Calculated properties

Crystal; Symmetry; Theory; Result
intermetallic NbFeNiRh; Pmmm; r2SCAN; "Bader partial charge averaged over Nb sites 1.23 e; Bader partial charge averaged over Fe sites 0.10 e; Bader partial charge averaged over Ni sites -0.42 e; Bader partial charge averaged over Rh sites -0.91 e"
Ga2VI8; C2/m; r2SCAN+U+rVV10; "Bader partial charge averaged over Ga sites 1.04 e; Bader partial charge averaged over V sites 1.23 e; Bader partial charge averaged over I sites -0.41 e"